Simulation summary

gaseous AlFCl, name: chlorofluoroaluminium by binary-encounter-Bethe (BEB) theory on Hartree-Fock orbitals with an ωB97M-V threshold (remark: this method missed its lab check) -> maximum total electron-impact ionization cross section 6.66 Å²
cubic C (Fd-3m, cubic), substitutional Mn dopant, charge 0, spin 1/2, about D2d symmetry, nucleus: C with 3 C at 1.51 Å and 1 Mn at 1.76 Å, 1.76 Å from the atom with the most spin, mean of 4 alike by PBEsol on HSE06 geometries -> isotropic ¹³C hyperfine coupling constant -15.5 MHz, anisotropic ¹³C HFC A_aniso (A∥ = A_iso + 2A_aniso) -0.33 MHz, spin density integrated over the atom's Voronoi cell -0.012 electrons
aqueous conversion of [Hf(C6H10NO4)(OH)(H2O)2] (pentagonal bipyramidal, singlet, ligand bound by 2 alcohol O, 1 amine N and 1 carboxyl O) to [Hf(C6H11NO4)(OH)2] (octahedral, singlet, ligand bound by 1 alcohol O, 1 alcohol OH, 1 amine N and 1 carboxyl O, protonated at coordinated alcohol O), balanced by liquid water; ligand, in any protonation state: bicinate by ωB97M-V/SMD//B3LYP-D4 with 12 explicit outer waters and a learned potential's vibrations (remark: not checked against measurements; unsure by about 10 kJ/mol) -> ΔG⦵ at 25 °C 37.0 kJ/mol
hydroxylated monoclinic-phase ZrO2(-111) at 4.5 bridging OH per nm², reaction O-H* + Si2Cl6 → O-Si(SiCl3)Cl2* + HCl (first ligand exchange; SiCl3 = trichlorosilyl), 1.33 nm² surface cell by r²SCAN+rVV10 (remark: the saddle covers only part of the step; charges from the smooth valence density) -> transition-state Bader charge of the reacting oxygen atom -1.47 e, transition-state Bader charge of the reacting hydrogen atom 0.59 e, transition-state Bader charge of the reacting silicon atom 2.51 e, transition-state Bader charge of the reacting chlorine atom -0.68 e
β-Ga2O3, O-site F neighboring Ga-site Li, charge -1, on the O site with 3 Ga at 1.84 to 1.94 Å and the Ga site with 4 O at 1.84 to 1.87 Å, atom: F with 1 Li at 1.98 Å, 2 Ga at 2.01 Å and 1 O at 2.56 Å, part of the defect by r²SCAN ΔSCF (remark: such values missed their lab check, which had only other elements) -> F 1s core-level shift with respect to F_O in the +1 charge state -1.38 eV, initial-state F 1s binding-energy shift with respect to the F_O defect with charge +1 -1.56 eV, final-state component of the F 1s CLS (vs. F_O with q = +1) 0.18 eV
thermal ALD of HfN on Hf/N-terminated HfN(100) from HfCpCl3, then (CH3)3CNH2, doses: 10 Pa for 2 s then 100 Pa for 10 s, with 5 s purges by a mean-field microkinetic model on rev-vdW-DF2 (worse than guessing on published processes) (remark: this model missed its lab check; the model lacks some of a nitride's states, so a lack of growth may be false; growth from the precursor alone may be false; the model has no sink for the precursor's carbon, so any that stays limits growth; no growth of HfN, with solid C favoured; that may be false, as this functional puts deposition too far uphill) -> net areal density of Hf atoms added per cycle at 200 °C 0.00 atoms/nm², net areal density of N atoms added per cycle at 200 °C 0.00 atoms/nm², net areal density of Hf atoms added per cycle at 300 °C 0.00 atoms/nm², net areal density of N atoms added per cycle at 300 °C 0.00 atoms/nm², net areal density of Hf atoms added per cycle at 400 °C 0.00 atoms/nm², net areal density of N atoms added per cycle at 400 °C 0.00 atoms/nm²
PtSi (Pnma), MnP-type structure, axes b < a < c, in tension along [001], other stresses relaxed by r²SCAN (remark: in r2SCAN the structure is unstable, or nearly so, even before it's strained) -> ΔV/V0 at 1% tensile strain 0.3 %, ΔV/V0 at 2.5% tensile strain 0.8 %, ΔV/V0 at 5% tensile strain 1.7 %, ΔV/V0 at 7.5% tensile strain 2.6 %, ΔV/V0 at 10% tensile strain 3.4 %, ΔV/V0 at 11.2% tensile strain 3.8 %
TiN(100) (clean surface), surface Ti atom (bonded to 5 N, and to In of the adsorbate; 0.1 Å below the adsorbate-free surface's top heavy atom; one of 2 alike) beside the adsorbed product of the step InMe2* → InMe* + Me* (earlier: InMe3 dissociates at its bond to Me), adsorbed at an areal density of 0.86/nm² by PBEsol ΔSCF on r²SCAN+rVV10 geometries (remark: its lab check passed, but had no case like this; the program warned about the relaxation's electronic state; the product may have lower forms) -> Ti 2p3/2 binding energy shift relative to the substrate peak -0.06 eV
cubic In2O3 (space group Ia-3) in which Br replaces 1.04% of the O atoms (4.8×10²⁰ cm⁻³), periodic dopants in the neutral charge state, lattice vectors of the r2SCAN-relaxed undoped host, spin-orbit effects omitted by TASK on r²SCAN geometries (remark: the same calculation in HSE06 missed its lab check) -> εF − εv 3.405 eV, doping-induced increase in optical bandgap 0.749 eV, optical effective mass of electrons m*_opt 0.345 m₀, plasma energy Ep without background dielectric screening 1.38 eV
amorphous In-Ga-Zn-O (In:Ga:Zn = 3:2:1), O atom (bonded to 3 In at 2.04 to 2.10 Å), pristine, quenched model 5 by r²SCAN (remark: such values missed their lab check; a learned potential made the glass) -> ¹⁷O quadrupole coupling C_Q (eQV_zz/h) 5.29 MHz, EFG asymmetry parameter η 0.64
amorphous In-Zn oxide (In:Zn = 1:3), Zn atom (bonded to 4 O at 1.99 to 2.10 Å), defect-free, quenched sample 5 by r²SCAN (remark: such values missed their lab check; a learned potential made the glass; the sign means little, as η is near 1) -> C_Q(⁶⁷Zn) -15.8 MHz, EFG asymmetry parameter η 0.97
amorphous In-Ga-Zn-O (In:Ga:Zn = 3:1:2), Zn atom (bonded to 5 O; 3.92 Å from the defect) at an O vacancy (charge +2; the missing O was bonded to 2 In and 1 Zn; nearest metals Zn at 2.2 Å, In at 2.6 Å, In at 2.6 Å, Zn at 2.9 Å and In at 3.1 Å) by LAK on r²SCAN geometries (remark: such values missed their lab check; a learned potential made the glass) -> C_Q(⁶⁷Zn) 16.7 MHz
SiH3N(C(CH3)(NCH(CH3)2))(CH(CH3)2)* → iPr-amd* + SiH3* on Cu(111), iPr-amd: N,N'-diisopropylacetamidinate by harmonic transition-state theory on RPBE//rev-vdW-DF2 (remark: a lower, chelated state may have been missed; the reactant is unbound in this method, so this means little) -> log10(kf/s⁻¹) at 200 °C 6.1, log10(kf/s⁻¹) at 300 °C 7.3, log10(kf/s⁻¹) at 400 °C 8.1
elementary step HCl* → Cl* + H* on the (111) surface of NiSi terminated by both Ni and Si, pre-covered with 6.9 Cl per nm², 1.16 nm² surface supercell by harmonic transition-state theory on rev-vdW-DF2 (remark: this method missed its lab check on clean surfaces' barriers; the layer rearranges into a higher form than its reference, and a lower one may exist) -> log₁₀(k_−1/s⁻¹), reverse step, per site with θ = 1 for each reacting adsorbate, T = 300 °C 5.2
atomic H adsorbed on Rh(211) precovered with 1.7 hfac per nm², 1.78 nm² cell, hfac: hexafluoroacetylacetonate by rev-vdW-DF2 (remark: this method missed its lab check on clean surfaces; the layer has a lower arrangement that the search missed; the search may have missed a lower arrangement of the layer) -> H2(g)-referenced formation energy -0.54 eV
AlN (P63mc, hexagonal), ordered alloy with Ga on 1 of 8 Al sites, hexagonal wurtzite, P3m1-symmetric Al7GaN8 simulation cell with no net charge by r²SCAN (remark: good to about 1 Å³) -> volume difference from the pure host crystal per gallium atom 2.1 Å3
Si(100)-(2×1) surface made up of H–Si–Si–OH dimers with all OH groups on one side of the row, band of the Si-O stretch of O bonded to Mo and Si (mixed with the Mo-O stretch of O bonded to Mo and Si; one mode per cell) at the reacting site before the step O-H* + O-MoO2Cl* → (O)2MoO2* + HCl (earlier: MoO2Cl2 binds at O-H and loses Cl as HCl), 1.2 nm² supercell by GGA-PBEsol (remark: not checked against measurements; another conformer than in r2SCAN+rVV10; rough, from few k-points) -> IR intensity per cell summed over both in-plane directions 0.6 km/mol
sphalerite-type ZnS(110) with one H2S for each top-layer Zn, one third of them dissociated into SH and H, N atom (in C5H16NSi, which has no bond to the surface; bonded to H, 2 C and Si; donating an H bond to S) of reacted SiMe3(NMe2) (turned into C5H16NSi (with H from the slab, with no bond to the surface)), adsorbed at an areal density of 0.82/nm² by r²SCAN on r²SCAN+rVV10 geometries (remark: the surface is metastable, as it has a lower form; other products may be lower) -> ground-state QTAIM charge of N -1.41 e, final-state Bader charge of N, including the core-hole charge -1.31 e, ΔN_Bader of the adsorbate (core-hole state minus ground state, overestimates charge transfer) 0.19
wurtzite GaN with In on 16.7% of the cation sites, (0001) film at +1% biaxial strain, one quasi-random Ga40In8N48 cell, uniform polarization reversal through the layered hexagonal structure by r²SCAN+rVV10 (remark: this method missed its lab check; real films switch at far lower fields) -> intrinsic coercive field from max. dE/dP along the path, forward switching 40.5 MV/cm, intrinsic Ec from the steepest slope of the path (backward) 40.3 MV/cm
4H-SiC(0001), with one H on each top Si atom, after adsorbing 6.1 HF per nm², 0.98 nm² cell by r²SCAN+rVV10 (remark: a rebuilt layer, which a real surface needn't reach; on the hexagonally stacked one of this polytype's two terraces) -> Q_Bader (mean) of added H bound to 1 C 0.04 e
amorphous In-Ga-Zn-O (In:Ga:Zn = 4:1:1), O atom (bonded to 4 In; 2.81 Å from the defect) at an O vacancy holding one H (charge -1; as H on metal; the missing O was bonded to 3 In and 1 Zn; nearest metals In at 1.9 Å, Zn at 2.2 Å, In at 2.3 Å, In at 2.5 Å and Ga at 3.2 Å) by r²SCAN (remark: not checked against measurements; a learned potential made the glass; it may ionize in a larger cell; metals trap two of the electrons, and in HSE06 such forms are almost never as stable as charge +1; without the cell's charged background, about 0.2 eV higher per unit of positive charge; with the core hole its sign may differ) -> initial-state O 1s core-level binding energy shift relative to the O average in the defect-free film -0.19 eV, change in the atom's initial-state O 1s binding energy on introducing the defect -0.02 eV
attack of OH⁻ on SiF3-CH2CH2SiH3 (a cluster representing SiC or SiCO) with Si–C cleavage in water, extra explicit waters: 3, etchant: 1 M, mechanism: associative by ωB97M-V/SMD//B3LYP-D4 (remark: this method missed its lab check) -> Gibbs free energy barrier at 25 °C (largest rise from the reactants or any preceding minimum) 142.3 kJ/mol, log10 of the Eyring rate constant per bond (s⁻¹) at 25 °C and 1 M etchant -12.1, common logarithm of the per-bond second-order rate constant k2 in L mol⁻¹ s⁻¹ (Eyring theory, 25 °C, infinite dilution) -3.0
ordered Hf0.5Zr0.5O2 (Pc, monoclinic), O-site C neighboring Hf-site Sc, polar orthorhombic phase, Hf and Zr in alternate (001) planes, charge -1, at a 3-fold site of O, C1 symmetry, local vibrational mode: the only one, mainly a stretch of O-C by r²SCAN (remark: may lie within the host's longitudinal optical band) -> kinetic energy distribution (KED) fraction for the C atom in the defect 0.65, normalized kinetic energy distribution (KED) weight in the mode for a neighboring O atom 1.52 Å away from the defect's C 0.23
tetragonal rutile SnO2, O-site C, μ_tot(q = +5) = 1 μB, μ_tot(q = +4) = 0 μB, q = +5 in a metastable atomic configuration by r²SCAN (remark: it has rearranged away from the named sites; one charge is never the lowest (negative U); the same atoms are lower as another defect; an unsure charge correction; one charge would lose its carrier to a band; such values missed their lab check) -> effective phonon frequency ħΩ for charge state +5 in the +5/+4 configuration coordinate diagram 23 meV, energy released on relaxing charge state +4 from the equilibrium geometry of charge state +5 to its own 1.13 eV, Huang–Rhys factor in charge state +4, starting from the geometry of charge state +5 32, effective phonon frequency ħΩ for charge state +4 in the +5/+4 configuration coordinate diagram 29 meV, emission linewidth at 0 K for electron capture by the +5 charge state 0.38 eV